crystal, system, theory, remark, result
C3H4N2 binding to [In(H2O)6]³⁺ in water (giving [In(C3H4N2)(H2O)5]³⁺ + H2O), "ligand, in any protonation state: pyrazole", ωB97M-V/SMD//B3LYP-D4 with 12 explicit outer waters plus a DLPNO-CCSD(T) correction found without them, the same calculation in ωB97M-V/SMD missed its lab check; the method's mean absolute error on like measurements is 2.3 log units, binding constant expressed as log10 K at 25 °C 2.6
α-quartz SiO2, "S substitutional on O, net spin 0 μB at charge +2 and 1 μB at charge +1", r2SCAN meta-GGA, it has rearranged away from the named sites; the same atoms are lower as another defect; one charge would lose its carrier to a band; such values missed their lab check, "lattice relaxation energy in charge state +1, starting from the relaxed structure of charge state +2 3.47 eV"
"an As dangling bond (backed by one Al, one Ga and one In) near the interface of Al2O3 on As-terminated In0.5Ga0.5As(001)", "0.8 Å into the In0.5Ga0.5As from interface 2, the lower As-terminated (001) face of In0.5Ga0.5As against Al2O3", HSE06 hybrid DFT, one site in one model, "total spin magnetisation in charge state -1 0.00 μ_B; As–Ga bond length, the shortest bond of the As atom, in charge state -1 2.456 angstrom; IAO charge on the arsenic atom (q = -1) -0.33 e"
gaseous BEt2, name: diethylboron, PBE0-D3(BJ)//ωB97X-D3(BJ), -, adiabatic IP 5.92 eV